compound; case; method; remark; result
a-HfO2 with 6.7 F/nm²; "reaction [C4H9S]* + Ru(tmm)(CO)3 → [C4H9S]Ru(tmm)(CO)2* + CO (Ru(tmm)(CO)3 = tricarbonyl(trimethylenemethane)ruthenium) at a full inhibitor layer of butanethiol (bound by BuSH + F* → C4H9S* + HF; 4.2 per nm²), in-plane cell area 1.19 nm², pressure of the gas 10 Pa"; transition-state theory on r2SCAN+rVV10; "not checked against measurements; an unconfirmed saddle; one patch of a glass that a learned potential made; the slab has a lower form; with estimated vibrations"; "Arrhenius activation energy for reaction from the adsorbed state (250 °C) 2.30 eV; log10(A / s⁻¹) for the reaction from the adsorbed state at 250 °C 12.7; decadic logarithm of the rate coefficient in s⁻¹ for reaction out of the adsorbed state at 250 °C -9.5; lg(k_rev/s⁻¹), T = 250 °C 9.0; log10 of the reactive sticking probability at 250 °C -21.5"
bare TiN(100); "reaction Co(CO)3(NO) → O* + C3CoNO3* at a full inhibitor layer of butanethiol (bound by BuSH → C4H9S* + ½ H2; 5.6 per nm²), 1.78 nm² cell, gas at 10 Pa"; transition-state theory on optB88-vdW//r2SCAN+rVV10; "not checked against measurements; a higher saddle may lie on the way; an unconfirmed saddle; its electronic state is in doubt; the inhibitors move aside, over an unknown barrier; the reference layer relaxed to a lower form; with estimated vibrations"; "Arrhenius activation energy for reaction from the adsorbed state (250 °C) 2.55 eV; decadic logarithm of the rate coefficient in s⁻¹ for reaction out of the adsorbed state at 250 °C -13.9"